DFT results

ordered Mg₀.₆Zn₀.₄O in No. 12, (100) surface plane, film 4.3 angstroms in thickness
functional: DFT (PBE)
CBM depth below vacuum: 3.79 eV

α-quartz GeO2 in P3221, (10-11) surface, 10.5 Å film
functional: DFT (PBEsol)
CBM depth below vacuum: 6.70 eV

rutile HfO₂ in No. 136, (001) surface plane, film 8.1 angstroms in thickness
functional: DFT (PBE)
CBM depth below vacuum: 2.04 eV
experimental value: HfO2 (phase not stated): electron affinity = 2.7 eV

Ba₂PCl in No. 166, (11-20) surface plane, film 4.6 angstroms in thickness
functional: DFT (r2SCAN)
CBM depth below vacuum: 1.36 eV

Cd2I2BrCl, sheet
functional: DFT (PBE)
CBM depth below vacuum: 4.05 eV

TiO₂, thin (100)-oriented layer, with a thickness of about 14 Å
functional: rVV10
CBM depth below vacuum: 5.56 eV

CdCaF₄ in No. 166, (11-20) surface plane, film 3.8 angstroms in thickness
functional: DFT (PBEsol)
CBM depth below vacuum: 3.08 eV

ordered Sn₀.₂₅Ge₀.₇₅ in No. 156, (11-20) surface plane, hydrogen-terminated film, 4.2 Å thick
functional: DFT (r2SCAN)
CBM depth below vacuum: 2.68 eV

SnTiPb₂O₆ in No. 38, (010) surface plane, film 16.0 angstroms in thickness
functional: DFT (PBE)
CBM depth below vacuum: 3.23 eV

HfSSe in P3m1, sheet, 5 layers
functional: DFT-LDA
remark: doubtful
CBM depth below vacuum: 5.94 eV

ZrNF in No. 216, (110) surface plane, film 9.1 angstroms in thickness
functional: r2SCAN+rVV10
CBM depth below vacuum: 1.78 eV

CdZnNBr in R3m, (11-20) surface, 3.5 Å film
functional: DFT (PBE)
CBM depth below vacuum: 4.15 eV